cubic Ba$_2$RuFeS$_6$ (space group Fm-3m)
functional: WC
remark: doubtful: it includes the strain energy of another functional's geometry
formation energy per atom: -0.91 eV per atom

Ta4IrCu3 (space group Pmmm)
functional: HSE06 hybrid DFT
volume: 15.1 A^3/atom